DFT results

r²SCAN+rVV10 gives an ordered Mg₀.₅Cd₀.₃₇₅Zn₀.₁₂₅Te(103) slab in P4̄ a surface formation energy of 0.53 J/m².
r2SCAN meta-GGA predicts that the (100) surface of AgAlSi2As4 in I-42m has a surface formation energy of 0.56 J/m².
r2SCAN meta-GGA predicts that a CaBiTe₄(0001) slab in P3̄m1 has a surface formation energy of 0.05 J/m².
r²SCAN+rVV10 predicts that a Sc₂BiTe(101̄0) slab in P6̄m2 has a surface formation energy of 0.93 J/m².
r2SCAN meta-GGA predicts that a Ba₂PbTiO₆(221) slab in P4mm (remark: may be polar) has a surface formation energy of 1.12 J/m².
r²SCAN+rVV10 predicts that the (10-11) surface of Rb2BrCl5 in R-3m has a surface formation energy of 0.22 J/m².
r2SCAN meta-GGA predicts that an ordered CdTe₀.₈S₀.₂(101̄1) slab in R3m has a surface formation energy of 0.27 J/m².
GGA-PBEsol gives a Cu₃Pt₆SiB₃S₁₄(111) slab in P222₁ (remark: may be polar) a surface formation energy of 0.87 J/m².